Ga14O20S [P-1, no. 2] by HSE → net magnetic moment μ 0.0 μ_B/atom
HfNb5O24Sc6 [P-1, no. 2] by r²SCAN (remark: the magnetic order is undecided) → net magnetic moment μ 0.0 μ_B/atom
Mn4GeP [Pnma] by r²SCAN → net magnetic moment μ 0.3 μ_B/atom
Bi2Te3 [Pnma] by optB86b-vdW → net magnetic moment μ 0.0 μ_B/atom